InGaZnO$_{4}$ in the amorphous phase, Zn atom (bonded to 4 O; 3.32 Å from the defect) at an O vacancy (charge +2; the missing O was bonded to 1 In and 3 Zn; nearest metals Zn at 2.0 Å, In at 2.2 Å, Zn at 2.4 Å, Zn at 2.7 Å and Zn at 3.3 Å)
functional: HSE06 on r²SCAN geometries
remark: such values missed their lab check; a learned potential made the glass; includes a lasting rearrangement of the glass; the sign means little, as η is near 1
⁶⁷Zn NMR quadrupolar coupling parameter C_Q: 29.4 MHz

non-crystalline In–Ga–Zn oxide with [In]:[Ga]:[Zn] = 1:1:2, Zn atom (bonded to 4 O; 3.74 Å from the defect) at interstitial H (charge +1; as a hydroxyl; nearest metals In at 2.5 Å, In at 2.6 Å, Zn at 2.7 Å, In at 2.8 Å and Zn at 2.8 Å)
functional: HSE06 on r²SCAN geometries
remark: such values missed their lab check; a learned potential made the glass; the sign means little, as η is near 1
⁶⁷Zn NMR quadrupolar coupling parameter C_Q: 19.0 MHz

amorphous In-Zn-O with In:Zn = 1:1, Zn atom (bonded to 4 O; 3.95 Å from the defect) at interstitial H (charge -1; as a hydroxyl; nearest metals Zn at 2.5 Å, Zn at 2.6 Å, Zn at 2.7 Å, In at 2.8 Å and Zn at 3.0 Å)
functional: HSE06 on r²SCAN geometries
remark: such values missed their lab check; a learned potential made the glass; it may ionize in a larger cell; metals trap two of the electrons, and in HSE06 such forms are almost never as stable as charge +1; includes a lasting rearrangement of the glass
⁶⁷Zn NMR quadrupolar coupling parameter C_Q: -27.4 MHz

amorphous In-Ga-Zn oxide (In:Ga:Zn = 4:2:3), Zn atom (neighbours O at 1.90, 1.98 and 2.03 Å; H at 1.82 Å; nearest metal Zn at 3.02 Å; 1.82 Å from the defect) at an O vacancy holding one H (charge +1; as H on metal; the missing O was bonded to 2 In and 2 Zn; nearest metals Zn at 1.8 Å, Zn at 1.9 Å, In at 2.0 Å, In at 2.6 Å and In at 3.7 Å)
functional: LAK on r²SCAN geometries
remark: such values missed their lab check; a learned potential made the glass
⁶⁷Zn NMR quadrupolar coupling parameter C_Q: 24.2 MHz
quadrupolar asymmetry parameter η$_{Q}$: 0.52

non-crystalline In–Ga–Zn oxide with [In]:[Ga]:[Zn] = 2:1:2, Zn atom (neighbours O at 1.89, 2.00, 2.01 and 2.13 Å; nearest metal Zn at 2.99 Å; 3.56 Å from the defect) at interstitial H (charge +1; as a hydroxyl; nearest metals Ga at 2.3 Å, Zn at 2.5 Å, In at 2.5 Å, Ga at 2.6 Å and Zn at 2.9 Å)
functional: LAK on r²SCAN geometries
remark: such values missed their lab check; a learned potential made the glass
⁶⁷Zn NMR quadrupolar coupling parameter C_Q: 27.3 MHz
quadrupolar asymmetry parameter η$_{Q}$: 0.35

non-crystalline In–Ga–Zn oxide with [In]:[Ga]:[Zn] = 5:1:6, Zn atom (bonded to 4 O and 1 H; to 5 O without the defect; 1.77 Å from the defect) at interstitial H (charge -1; as H on metal; nearest metals Zn at 1.7 Å, Zn at 1.8 Å, In at 2.6 Å, In at 2.9 Å and Ga at 3.0 Å)
functional: HSE06 on r²SCAN geometries
remark: such values missed their lab check; a learned potential made the glass; usually not the lowest form at this charge
⁶⁷Zn NMR quadrupolar coupling parameter C_Q: 13.4 MHz

amorphous In-Ga-Zn oxide (In:Ga:Zn = 1:1:4), Zn atom (bonded to 5 O; 3.72 Å from the defect) at an O vacancy holding two H (charge 0; as two H on metals; the missing O was bonded to 2 Ga and 1 Zn; nearest metals Zn at 1.9 Å, Ga at 1.9 Å, Ga at 2.1 Å, Ga at 3.0 Å and Ga at 3.1 Å)
functional: HSE06 on r²SCAN geometries
remark: such values missed their lab check; a learned potential made the glass; includes a lasting rearrangement of the glass
⁶⁷Zn NMR quadrupolar coupling parameter C_Q: -27.1 MHz

amorphous In-Zn-O with In:Zn = 1:2, Zn atom (bonded to 4 O; 2.49 Å from the defect) at interstitial H (charge -1; as a hydroxyl; nearest metals Zn at 2.5 Å, Zn at 2.5 Å, Zn at 2.7 Å, In at 2.9 Å and Zn at 3.1 Å)
functional: r²SCAN
remark: such values missed their lab check; a learned potential made the glass; it may ionize in a larger cell; metals trap two of the electrons, and in HSE06 such forms are almost never as stable as charge +1; includes a lasting rearrangement of the glass; the sign means little, as η is near 1
⁶⁷Zn NMR quadrupolar coupling parameter C_Q: -14.6 MHz
quadrupolar asymmetry parameter η$_{Q}$: 0.90